## amorphous InGaO_x (In/Ga = 2/1), O atom (bonded to 2 In and 1 Ga at 1.79 to 2.17 Å), sample 5, generated by quenching, no defect introduced
HSE06 on r2SCAN geometries results
remark: such values missed their lab check; a learned potential made the glass
quadrupole coupling C_Q of ¹⁷O: 5.23 MHz